PBEsol gives a (0001) slab of rhombohedral holmium oxyfluoride (6.3 Å thick) a magnetic moment per atom of 1.33 Bohr magnetons per atom.
HSE06 predicts that Li substituting for Zn (site 3 of 3) in La2CuZn4Ga3 [C222] (1 in 12) has a density of electronic states g(E) within roughly 0.4 eV on either side of the Fermi level of 0.364 states/eV per atom.